LDA gives rutile TiO2 ((001) film strained 25% of the way to the lattice of IrO2, space group P42/mnm, the ideal rutile cell's axes a ≤ b, single domain at 0 K and fixed strain) (remark: the same calculation in r2SCAN+rVV10 missed its lab check; undoped rutile TiO2 comes out much too soft) a large-signal εr (E ⊥ film plane, ±1 MV/cm) of 243, an out-of-plane induced polarization at 1 MV/cm of 21.45 μC/cm2 and an energy stored per unit volume at a through-thickness field of 1 MV/cm of 9.93 J/cm³.

GGA-PBEsol gives Ruddlesden-Popper-type Sr2ZrO4 ((001) film at -2% biaxial strain, space group Pbca, the ideal Ruddlesden-Popper cell's axes a ≤ b, single domain at 0 K and fixed strain) (remark: not checked against measurements) a large-signal εr (E ⊥ film plane, ±1 MV/cm) of 15.1, an out-of-plane induced polarization at 1 MV/cm of 1.25 μC/cm2 and an energy stored per unit volume at a through-thickness field of 1 MV/cm of 0.63 J/cm³.

LDA gives a periodic (100) heterostructure of rutile-structured TiO2 and SiO2 (alternating 5 and 1 cation planes, relaxed to zero stress, space group P2/m, ideal rutile axes, single-domain response at constant strain and 0 K) (remark: the same calculation in r2SCAN+rVV10 missed its lab check; undoped rutile TiO2 comes out much too soft) a dielectric constant κ normal to the layers, averaged over the field range ±1 MV/cm of 56.7, a dielectric polarisation induced along the layer normal by a 1 MV cm⁻¹ field of 4.93 μC/cm2 and a stored energy density at an out-of-plane field of 1 MV/cm of 2.46 J/cm³.

r2SCAN+rVV10 with PBEsol's Born charges and ε∞ predicts that the rutile phase of TiO2 (single-domain (001) film, 50% of the misfit to MoO2 accommodated elastically, I-4 structure, referred to ideal rutile axes a ≤ b, 0 K, constant-strain conditions) (remark: this method missed its lab check; undoped rutile TiO2 comes out much too soft) has a large-signal εr (E ⊥ film plane, ±1 MV/cm) of 222, an out-of-plane induced polarization at 1 MV/cm of 19.54 μC/cm2 and an energy stored per unit volume at a through-thickness field of 1 MV/cm of 10.12 J/cm³.

LDA gives perovskite NdGaO3 (stress-free, space group Pnma, pseudocubic axes a ≤ b ≤ c, single domain at 0 K and fixed strain) (remark: not checked against measurements) a differential permittivity along c averaged over fields from −1 to +1 MV/cm of 20.1, an electric-field-induced polarisation in the c direction at 1 MV/cm of 1.69 μC/cm2 and an energy storage density at 1 MV/cm along c of 0.85 J/cm³.

LDA gives TiO2 (anatase, 8 f.u. cell, 1 Si in place of Ti) ((101) film at +2% biaxial strain, space group Cm, the ideal anatase cell's axes, single domain at 0 K and fixed strain) (remark: the same calculation in r2SCAN+rVV10 missed its lab check) a large-signal εr (E ⊥ film plane, ±1 MV/cm) of 32.3, an out-of-plane induced polarization at 1 MV/cm (stiffer sense) of 2.76 μC/cm2 and an ESD (1 MV/cm, field normal to film, stiffer sense) of 1.38 J/cm³.

LDA predicts that the perovskite polymorph of SrSnO3 (monodomain (001) epilayer at 0 K, +1% equibiaxial strain, Pnma, pseudocubic a ≤ b, fixed-strain boundary conditions) (remark: not checked against measurements) has a large-signal εr (E ⊥ film plane, ±1 MV/cm) of 16.2, an out-of-plane induced polarization at 1 MV/cm of 1.35 μC/cm2 and an energy stored per unit volume at a through-thickness field of 1 MV/cm of 0.67 J/cm³.

GGA-PBEsol gives perovskite-type BaTiO3 in which tin replaces 3 of the titanium atoms in 8 formula units (one quasi-random cell, stress-free, space group Cm, pseudocubic axes a ≤ b ≤ c, single domain at 0 K and fixed strain) (remark: the same calculation in r2SCAN+rVV10 missed its lab check; the cell is polar, so this may be a frozen ferroelectric's response) an a-axis large-signal dielectric constant κ for a ±1 MV/cm field swing of 33.5, a polarization change ΔP along a under 1 MV/cm applied in the dielectrically stiffer sense of 2.76 μC/cm2, an energy storage density (ESD) at 1 MV/cm in the stiffer of the ±a directions of 1.36 J/cm³, a ΔPa at E = 1 MV/cm (softer polarity) of 3.01 μC/cm2 and an energy-storage density W at E = 1 MV/cm (E ∥ a, softer sense) of 1.53 J/cm³.

LDA gives TiO2 (anatase, 8 f.u. cell, 2 Ge in place of Ti) (single SQS, relaxed to zero stress, space group C2/m, ideal anatase axes with a ≤ b, single domain at 0 K and constant strain) (remark: the same calculation in r2SCAN+rVV10 missed its lab check) an effective k value along b over ±1 MV/cm of 32.7, a b-axis polarisation at 1 MV/cm relative to zero field of 2.81 μC/cm2 and a stored energy density ∫E dP from 0 to 1 MV/cm along b of 1.40 J/cm³.

GGA-PBEsol predicts that TiO2 (anatase, 8 f.u. cell, 1 Zr in place of Ti) ((101) film at +2% biaxial strain, space group P1, the ideal anatase cell's axes, single domain at 0 K and fixed strain) (remark: the same calculation in r2SCAN+rVV10 missed its lab check; the cell is polar, so this may be a frozen ferroelectric's response) has a large-signal εr (E ⊥ film plane, ±1 MV/cm) of 56.9, an out-of-plane induced polarization at 1 MV/cm (stiffer sense) of 4.87 μC/cm2 and an ESD (1 MV/cm, field normal to film, stiffer sense) of 2.38 J/cm³.

LDA gives (Sc, Sb) co-doped anatase TiO2 (1 Sc_Ti + 1 Sb_Ti in 8 f.u.) (most stable configuration found, fully relaxed cell, monoclinic Cm, parent anatase axes with a ≤ b, monodomain, constant strain, T = 0 K) (remark: the same calculation in r2SCAN+rVV10 missed its lab check; the cell is polar, so this may be a frozen ferroelectric's response) an a-axis large-signal dielectric constant κ for a ±1 MV/cm field swing of 60.4, an induced dipole moment per unit volume along a at 1 MV/cm of 5.26 μC/cm2 and a capacitive energy density at an a-axis electric field of 1 MV/cm of 2.40 J/cm³.

r2SCAN+rVV10 with PBEsol's Born charges and ε∞ gives rock-salt MgO with 1 Be for Mg in 16 formula units ((111) film at -2% biaxial strain, space group Cm, pseudocubic axes a ≤ b ≤ c, single domain at 0 K and fixed strain) (remark: not checked against measurements; r2SCAN+rVV10 misses the rise in permittivity seen in real (Be,Mg)O films) a large-signal εr (E ⊥ film plane, ±1 MV/cm) of 9.89, an out-of-plane induced polarization at 1 MV/cm (stiffer sense) of 0.79 μC/cm2 and an ESD (1 MV/cm, field normal to film, stiffer sense) of 0.39 J/cm³.

GGA-PBEsol predicts that rutile TiO2 with 2 Sc for Ti and 2 Ta for Ti in 8 formula units (lowest arrangement found, stress-free, space group Ima2, the ideal rutile cell's axes a ≤ b, single domain at 0 K and fixed strain) (remark: the same calculation in r2SCAN+rVV10 missed its lab check; functionals disagree on whether it's polar; seems to include a switch that may be irreversible; the cell is polar, so this may be a frozen ferroelectric's response; undoped rutile TiO2 comes out much too soft) has a differential permittivity along c averaged over fields from −1 to +1 MV/cm of 288, a P_ind (1 MV/cm, c axis, stiffer polarity) of 16.57 μC/cm2, an energy storage density at 1 MV/cm in the stiffer direction along the c axis of 6.14 J/cm³, an electric polarisation induced by a 1 MV/cm field in the more polarisable sense of the c axis of 34.22 μC/cm2 and a capacitive energy density at a c-axis field of 1 MV/cm (dielectrically softer polarity) of 5.96 J/cm³.

LDA predicts that the anatase polymorph of TiO2 with 1 O-site vacancy and substitution of 2 Ti by Al per 16 formula units (lowest-energy config. found, stress = 0, SG P2/m, ideal anatase axes, a ≤ b, single domain, const. strain, T = 0 K) (remark: the same calculation in r2SCAN+rVV10 missed its lab check; its symmetry isn't settled) has an effective k value along b over ±1 MV/cm of 45.7, a b-axis polarisation at 1 MV/cm relative to zero field of 3.96 μC/cm2 and a stored energy density ∫E dP from 0 to 1 MV/cm along b of 1.97 J/cm³.

r2SCAN+rVV10 with PBEsol's Born charges and ε∞ gives perovskite SrTiO3 with 1 Zr for Ti in 4 formula units ((110) film clamped to the lattice of SrRuO3, space group P1, pseudocubic axes a ≤ b, single domain at 0 K and fixed strain) (remark: this method missed its lab check; for one orientation of the dopants; seems to include a switch that may be irreversible; the cell is polar, so this may be a frozen ferroelectric's response; omits the quantum motion that keeps real SrTiO3 non-polar) a large-signal εr (E ⊥ film plane, ±1 MV/cm) of 229, an out-of-plane induced polarization at 1 MV/cm (stiffer sense) of 19.64 μC/cm2 and an ESD (1 MV/cm, field normal to film, stiffer sense) of 3.03 J/cm³.

LDA gives rock-salt MgO with 8 Be for Mg in 16 formula units (one quasi-random cell, stress-free, space group P1, pseudocubic axes a ≤ b ≤ c, single domain at 0 K and fixed strain) (remark: not checked against measurements; the rock-salt cell is probably only metastable; r2SCAN+rVV10 misses the rise in permittivity seen in real (Be,Mg)O films) an a-axis large-signal dielectric constant κ for a ±1 MV/cm field swing of 15.6, a polarization change ΔP along a under 1 MV/cm applied in the dielectrically stiffer sense of 1.22 μC/cm2, an energy storage density (ESD) at 1 MV/cm in the stiffer of the ±a directions of 0.60 J/cm³, a ΔPa at E = 1 MV/cm (softer polarity) of 1.36 μC/cm2 and an energy-storage density W at E = 1 MV/cm (E ∥ a, softer sense) of 0.70 J/cm³.

GGA-PBEsol gives rutile TiO2 with 2 Al_Ti and 1 V_O per 8-f.u. cell (lowest arrangement found, (101) film strained 50% of the way to the lattice of MoO2, space group P1, the ideal rutile cell's axes, single domain at 0 K and fixed strain) (remark: the same calculation in r2SCAN+rVV10 missed its lab check; the cell is polar, so this may be a frozen ferroelectric's response; undoped rutile TiO2 comes out much too soft) a large-signal εr (E ⊥ film plane, ±1 MV/cm) of 70.1, an out-of-plane induced polarization at 1 MV/cm (stiffer sense) of 5.87 μC/cm2 and an ESD (1 MV/cm, field normal to film, stiffer sense) of 2.86 J/cm³.

GGA-PBEsol gives perovskite NdInO3 (stress-free, space group Pnma, pseudocubic axes a ≤ b ≤ c, single domain at 0 K and fixed strain) (remark: not checked against measurements) an a-axis large-signal dielectric constant κ for a ±1 MV/cm field swing of 26.2, an induced dipole moment per unit volume along a at 1 MV/cm of 2.23 μC/cm2 and a capacitive energy density at an a-axis electric field of 1 MV/cm of 1.11 J/cm³.

LDA predicts that anatase TiO2 with 4 Al for Ti and 4 Ta for Ti in 8 formula units (lowest arrangement found, stress-free, space group P2/c, the ideal anatase cell's axes a ≤ b, single domain at 0 K and fixed strain) (remark: the same calculation in r2SCAN+rVV10 missed its lab check) has a differential permittivity along c averaged over fields from −1 to +1 MV/cm of 14.4, an electric-field-induced polarisation in the c direction at 1 MV/cm of 1.19 μC/cm2 and an energy storage density at 1 MV/cm along c of 0.59 J/cm³.

r2SCAN+rVV10 with PBEsol's Born charges and ε∞ gives a periodic (110) heterostructure of rutile-structured TiO2 and GeO2 (2 and 1 cation planes in turn, stress-free, space group Cmmm, the ideal rutile cell's axes a ≤ b, single domain at 0 K and fixed strain) (remark: this method missed its lab check; undoped rutile TiO2 comes out much too soft) a dielectric constant κ normal to the layers, averaged over the field range ±1 MV/cm of 37.7, a dielectric polarisation induced along the layer normal by a 1 MV cm⁻¹ field of 3.25 μC/cm2 and a stored energy density at an out-of-plane field of 1 MV/cm of 1.63 J/cm³.

r2SCAN+rVV10 with PBEsol's Born charges and ε∞ gives Ga-doped anatase TiO2 with 2 Ga on the Ti sublattice and 2 Li at interstitial sites per 8 f.u. (lowest-energy config. found, stress = 0, SG P-1, ideal anatase axes, a ≤ b, single domain, const. strain, T = 0 K) (remark: this method missed its lab check) an a-axis large-signal dielectric constant κ for a ±1 MV/cm field swing of 76.6, an induced dipole moment per unit volume along a at 1 MV/cm of 6.69 μC/cm2 and a capacitive energy density at an a-axis electric field of 1 MV/cm of 3.24 J/cm³.

GGA-PBEsol gives Ruddlesden-Popper-type Sr2TiO4 ((001) film clamped to the lattice of SrVO3, space group I4/mmm, the ideal Ruddlesden-Popper cell's axes a ≤ b, single domain at 0 K and fixed strain) (remark: the same calculation in r2SCAN+rVV10 missed its lab check) a large-signal εr (E ⊥ film plane, ±1 MV/cm) of 22.2, an out-of-plane induced polarization at 1 MV/cm of 1.88 μC/cm2 and an energy stored per unit volume at a through-thickness field of 1 MV/cm of 0.94 J/cm³.

r2SCAN+rVV10 with PBEsol's Born charges and ε∞ gives a (100) superlattice of rutile TiO2 and SiO2 (3 and 3 cation planes in turn, stress-free, space group P2/m, the ideal rutile cell's axes, single domain at 0 K and fixed strain) (remark: this method missed its lab check; undoped rutile TiO2 comes out much too soft) a dielectric constant κ normal to the layers, averaged over the field range ±1 MV/cm of 22.9, a dielectric polarisation induced along the layer normal by a 1 MV cm⁻¹ field of 1.94 μC/cm2 and a stored energy density at an out-of-plane field of 1 MV/cm of 0.97 J/cm³.

r2SCAN+rVV10 with PBEsol's Born charges and ε∞ gives rutile TiO2 with 2 Al_Ti and 1 V_O per 8-f.u. cell (lowest arrangement found, (110) film strained 50% of the way to the lattice of RuO2, space group Cm, the ideal rutile cell's axes a ≤ b, single domain at 0 K and fixed strain) (remark: this method missed its lab check; undoped rutile TiO2 comes out much too soft) a large-signal εr (E ⊥ film plane, ±1 MV/cm) of 32.0, an out-of-plane induced polarization at 1 MV/cm (stiffer sense) of 2.59 μC/cm2 and an ESD (1 MV/cm, field normal to film, stiffer sense) of 1.27 J/cm³.

GGA-PBEsol gives a rutile cell of 8 TiO2 formula units in which zirconium replaces 1 of the titanium atoms ((101) epilayer on IrO2 with no misfit relaxation, P-1 structure, axes of the rutile prototype, monodomain, 0 K, strain held constant) (remark: the same calculation in r2SCAN+rVV10 missed its lab check; for one orientation of the dopants; undoped rutile TiO2 comes out much too soft) a large-signal εr (E ⊥ film plane, ±1 MV/cm) of 312, an out-of-plane induced polarization at 1 MV/cm of 27.57 μC/cm2 and an energy stored per unit volume at a through-thickness field of 1 MV/cm of 9.61 J/cm³.

GGA-PBEsol gives TiO2 (anatase, 8 f.u.) with Be on 1 of the Ti sites and F on 2 of the O sites (lowest-energy arrangement identified, zero stress, space group P1, ideal anatase setting with a ≤ b, monodomain, clamped (constant-strain) response at 0 K) (remark: the same calculation in r2SCAN+rVV10 missed its lab check; the cell is polar, so this may be a frozen ferroelectric's response) an a-axis large-signal dielectric constant κ for a ±1 MV/cm field swing of 52.5, a polarization change ΔP along a under 1 MV/cm applied in the dielectrically stiffer sense of 4.50 μC/cm2, an energy storage density (ESD) at 1 MV/cm in the stiffer of the ±a directions of 2.21 J/cm³, a ΔPa at E = 1 MV/cm (softer polarity) of 4.62 μC/cm2 and an energy-storage density W at E = 1 MV/cm (E ∥ a, softer sense) of 2.28 J/cm³.

r2SCAN+rVV10 with PBEsol's Born charges and ε∞ predicts that rutile TiO2 with 1 Al for Ti and 1 F for O in 8 formula units (lowest arrangement found, (110) film clamped to the lattice of MoO2, space group P1, the ideal rutile cell's axes a ≤ b, single domain at 0 K and fixed strain) (remark: this method missed its lab check; the cell is polar, so this may be a frozen ferroelectric's response; undoped rutile TiO2 comes out much too soft) has a large-signal εr (E ⊥ film plane, ±1 MV/cm) of 47.2, an out-of-plane induced polarization at 1 MV/cm (stiffer sense) of 3.91 μC/cm2 and an ESD (1 MV/cm, field normal to film, stiffer sense) of 1.92 J/cm³.

GGA-PBEsol gives rutile-structured TiO2 with 1 aluminum substituted for titanium and 1 interstitially incorporated hydrogen per 8 formula units (coherent (110) epitaxy on RuO2, most stable of the configurations tested, P1, ideal rutile setting with a ≤ b, single-domain state at 0 K, strain held fixed) (remark: the same calculation in r2SCAN+rVV10 missed its lab check; seems to include a switch that may be irreversible; the cell is polar, so this may be a frozen ferroelectric's response; undoped rutile TiO2 comes out much too soft) a large-signal εr (E ⊥ film plane, ±1 MV/cm) of 156, an out-of-plane induced polarization at 1 MV/cm (stiffer sense) of 9.85 μC/cm2 and an ESD (1 MV/cm, field normal to film, stiffer sense) of 4.72 J/cm³.

GGA-PBEsol gives the rutile phase of TiO2 ((101) film strained 25% of the way to the lattice of RuO2, space group P21/c, the ideal rutile cell's axes, single domain at 0 K and fixed strain) (remark: the same calculation in r2SCAN+rVV10 missed its lab check; its symmetry isn't settled; undoped rutile TiO2 comes out much too soft) a large-signal εr (E ⊥ film plane, ±1 MV/cm) of 352, an out-of-plane induced polarization at 1 MV/cm of 31.08 μC/cm2 and an energy stored per unit volume at a through-thickness field of 1 MV/cm of 10.80 J/cm³.

r2SCAN+rVV10 with PBEsol's Born charges and ε∞ predicts that rutile TiO2 with 1 Al for Ti and 1 interstitial H in 8 formula units (lowest arrangement found, (101) film clamped to the lattice of MoO2, space group P1, the ideal rutile cell's axes, single domain at 0 K and fixed strain) (remark: this method missed its lab check; for one orientation of the dopants; the cell is polar, so this may be a frozen ferroelectric's response; undoped rutile TiO2 comes out much too soft) has a large-signal εr (E ⊥ film plane, ±1 MV/cm) of 69.2, an out-of-plane induced polarization at 1 MV/cm (stiffer sense) of 5.93 μC/cm2 and an ESD (1 MV/cm, field normal to film, stiffer sense) of 2.94 J/cm³.

GGA-PBEsol predicts that the rutile phase of TiO2 ((100) film clamped to the lattice of RhO2, space group Pnn2, the ideal rutile cell's axes, single domain at 0 K and fixed strain) (remark: the same calculation in r2SCAN+rVV10 missed its lab check; the cell is polar, so this may be a frozen ferroelectric's response; undoped rutile TiO2 comes out much too soft) has a large-signal εr (E ⊥ film plane, ±1 MV/cm) of 116, an out-of-plane induced polarization at 1 MV/cm of 10.23 μC/cm2 and an energy stored per unit volume at a through-thickness field of 1 MV/cm of 5.18 J/cm³.

r2SCAN+rVV10 with PBEsol's Born charges and ε∞ gives rutile TiO2 codoped with 1 Nd_Ti and 1 Ta_Ti per 8 f.u. (lowest-energy configuration found, relaxed to zero stress, space group P1, ideal rutile axes with a ≤ b, single domain at 0 K and constant strain) (remark: this method missed its lab check; functionals give different forms of the rutile cell; the cell is polar, so this may be a frozen ferroelectric's response; undoped rutile TiO2 comes out much too soft) a differential permittivity along c averaged over fields from −1 to +1 MV/cm of 89.1, a P_ind (1 MV/cm, c axis, stiffer polarity) of 6.81 μC/cm2, an energy storage density at 1 MV/cm in the stiffer direction along the c axis of 3.31 J/cm³, an electric polarisation induced by a 1 MV/cm field in the more polarisable sense of the c axis of 8.79 μC/cm2 and a capacitive energy density at a c-axis field of 1 MV/cm (dielectrically softer polarity) of 4.68 J/cm³.